Computed values

Sn2TiSe6 in C2/m, No. 12 by r2SCAN+rVV10 => per-atom electron population of the occupied Ti(3d) states 2.5, Ti 3d-band center vs. VBM (occupied states) -2.47 eV, per-atom electron population of the occupied Sn(5s) states 1.2, Sn 5s-band center vs. VBM (occupied states) -7.87 eV, per-atom electron population of the occupied Sn(5p) states 2.1, per-atom electron population of the occupied Se(4p) states 4.5
CdBF4Br in C2/m, No. 12 by r2SCAN+rVV10 => per-atom electron population of the occupied Cd(4d) states 10, Cd 4d-band center vs. VBM (occupied states) -6.73 eV, per-atom electron population of the occupied B(2p) states 0.8, B 2p-band center vs. VBM (occupied states) -6.62 eV, per-atom electron population of the occupied Br(4p) states 5.5, Br 4p-band center vs. VBM (occupied states) -0.74 eV
Rh7Ti4Ge6 in Im-3m, No. 229 by r²SCAN => per-atom electron population of the occupied Ge(4p) states 2.9, occupied Ge 4p band center relative to the Fermi level -4.16 eV
scheelite-type Mo2BiLiO8 in I-4, No. 82 by r²SCAN => per-atom electron population of the occupied Bi(6s) states 1.8, Bi 6s-band center vs. VBM (occupied states) -7.96 eV, per-atom electron population of the occupied Bi(6p) states 1.1, Bi 6p-band center vs. VBM (occupied states) -4.46 eV, per-atom electron population of the occupied Mo(4d) states 3.4, Mo 4d-band center vs. VBM (occupied states) -4.42 eV
orthorhombic SiP2 in Pbam by r2SCAN+rVV10 => per-atom electron population of the occupied Si(3p) states 2.5, per-atom electron population of the occupied P(3p) states 3.5, P 3p-band center vs. VBM (occupied states) -3.38 eV
Co2O5As in Pnnm, No. 58 by r2SCAN+U => per-atom electron population of the occupied O(2p) states 5.0, O 2p-band center vs. VBM (occupied states) -4.02 eV
IrRhY2 in Fm-3m, No. 225 by r²SCAN => per-atom electron population of the occupied Y(4d) states 2.0, occupied Y 4d band center relative to the Fermi level -2.61 eV, per-atom electron population of the occupied Rh(4d) states 8.5, occupied Rh 4d band center relative to the Fermi level -2.28 eV, per-atom electron population of the occupied Ir(5d) states 8.1, occupied Ir 5d band center relative to the Fermi level -2.54 eV
Al4Cu9Ca in I4/mcm, No. 140 by r²SCAN => per-atom electron population of the occupied Cu(3d) states 9.7, occupied Cu 3d band center relative to the Fermi level -3.36 eV, per-atom electron population of the occupied Al(3p) states 2.8, occupied Al 3p band center relative to the Fermi level -3.36 eV
C7H6N6O2 in P-1, No. 2 by r2SCAN+rVV10 => per-atom electron population of the occupied C(2p) states 2.7, C 2p-band center vs. VBM (occupied states) -5.19 eV, per-atom electron population of the occupied H(1s) states 0.6, H 1s-band center vs. VBM (occupied states) -6.49 eV, per-atom electron population of the occupied O(2p) states 4.4, O 2p-band center vs. VBM (occupied states) -3.81 eV
CuGd2CsS4 in Cmcm, No. 63 by r2SCAN+rVV10 => per-atom electron population of the occupied Cs(5p) states 6.0, Cs 5p-band center vs. VBM (occupied states) -8.04 eV, per-atom electron population of the occupied Gd(5d) states 1.8, per-atom electron population of the occupied Gd(4f) states 7.1, Gd 4f-band center vs. VBM (occupied states) -4.94 eV, per-atom electron population of the occupied Cu(3d) states 9.7
WSc6Te2 in P-62m, No. 189 by r²SCAN => per-atom electron population of the occupied Sc(3d) states 1.9, occupied Sc 3d band center relative to the Fermi level -1.66 eV, per-atom electron population of the occupied W(5d) states 5.3, occupied W 5d band center relative to the Fermi level -1.74 eV, per-atom electron population of the occupied Te(5s) states 1.7, occupied Te 5s band center relative to the Fermi level -12.95 eV
Y6IrSi2 in P-62m by r²SCAN => per-atom electron population of the occupied Y(4d) states 2.0, occupied Y 4d band center relative to the Fermi level -1.88 eV, per-atom electron population of the occupied Ir(5d) states 8.0, occupied Ir 5d band center relative to the Fermi level -2.79 eV, per-atom electron population of the occupied Si(3p) states 3.3, occupied Si 3p band center relative to the Fermi level -2.18 eV
Bi2Ba3O6 in P-1, No. 2 by r²SCAN => per-atom electron population of the occupied Ba(5p) states 5.9, Ba 5p-band center vs. VBM (occupied states) -10.86 eV, per-atom electron population of the occupied Bi(6s) states 1.5, Bi 6s-band center vs. VBM (occupied states) -8.07 eV, per-atom electron population of the occupied Bi(6p) states 1.7, Bi 6p-band center vs. VBM (occupied states) -2.72 eV
Ag2Te2O7 in Imma, No. 74 by r²SCAN => per-atom electron population of the occupied Ag(4d) states 9.9, occupied Ag 4d band center relative to the Fermi level -1.54 eV, per-atom electron population of the occupied Te(5s) states 0.7, occupied Te 5s band center relative to the Fermi level -11.32 eV, per-atom electron population of the occupied Te(5p) states 1.2, occupied Te 5p band center relative to the Fermi level -7.33 eV
Ti12Zn3Ga in P4/mmm by r²SCAN => per-atom electron population of the occupied Ti(3d) states 3.0, occupied Ti 3d band center relative to the Fermi level -1.18 eV, per-atom electron population of the occupied Zn(3d) states 9.9, occupied Zn 3d band center relative to the Fermi level -6.98 eV, per-atom electron population of the occupied Ga(4s) states 1.2, occupied Ga 4s band center relative to the Fermi level -7.00 eV
RaCo2As2O8 in R-3, No. 148 by r2SCAN+U => per-atom electron population of the occupied Co(3d) states 7.2, Co 3d-band center vs. VBM (occupied states) -2.60 eV, per-atom electron population of the occupied As(4s) states 0.5, As 4s-band center vs. VBM (occupied states) -9.38 eV, per-atom electron population of the occupied As(4p) states 1.2, As 4p-band center vs. VBM (occupied states) -5.58 eV
RhNiSe4 in P2/m, No. 10 by r2SCAN+rVV10 => per-atom electron population of the occupied Ni(3d) states 8.6, occupied Ni 3d band center relative to the Fermi level -2.56 eV, per-atom electron population of the occupied Rh(4d) states 7.9, occupied Rh 4d band center relative to the Fermi level -2.68 eV, per-atom electron population of the occupied Se(4p) states 4.3, occupied Se 4p band center relative to the Fermi level -3.46 eV
La3O3Se in R-3 by r²SCAN => per-atom electron population of the occupied La(5d) states 1.3, La 5d-band center vs. VBM (occupied states) -4.70 eV, per-atom electron population of the occupied La(4f) states 0.2, La 4f-band center vs. VBM (occupied states) -4.26 eV, per-atom electron population of the occupied O(2p) states 4.7, O 2p-band center vs. VBM (occupied states) -5.01 eV
Pt2As in P6_3/mmc, No. 194 by r²SCAN => per-atom electron population of the occupied Pt(5d) states 8.8, occupied Pt 5d band center relative to the Fermi level -3.22 eV, per-atom electron population of the occupied As(4s) states 1.7, occupied As 4s band center relative to the Fermi level -11.89 eV, per-atom electron population of the occupied As(4p) states 3.3, occupied As 4p band center relative to the Fermi level -4.89 eV
Ba6PtCuAu2 in R3 by r²SCAN => per-atom electron population of the occupied Au(5d) states 9.9, occupied Au 5d band center relative to the Fermi level -4.76 eV
ZnCuAgF6 in C2/c, No. 15 by r2SCAN+U => per-atom electron population of the occupied F(2p) states 5.7, F 2p-band center vs. VBM (occupied states) -3.27 eV
NpH3F9 in Cc, No. 9 by r2SCAN+rVV10 => per-atom electron population of the occupied F(2p) states 5.3, F 2p-band center vs. VBM (occupied states) -2.73 eV
AlSrGe in P6_3/mmc, No. 194 by r²SCAN => per-atom electron population of the occupied Al(3p) states 2.4, occupied Al 3p band center relative to the Fermi level -3.21 eV, per-atom electron population of the occupied Ge(4s) states 1.3, occupied Ge 4s band center relative to the Fermi level -9.20 eV, per-atom electron population of the occupied Ge(4p) states 3.5, occupied Ge 4p band center relative to the Fermi level -2.89 eV
Hf2ON2 in P1, No. 1 by r²SCAN => per-atom electron population of the occupied Hf(5d) states 1.9, Hf 5d-band center vs. VBM (occupied states) -3.43 eV, per-atom electron population of the occupied O(2p) states 5.0, O 2p-band center vs. VBM (occupied states) -4.25 eV, per-atom electron population of the occupied N(2p) states 4.2, N 2p-band center vs. VBM (occupied states) -2.27 eV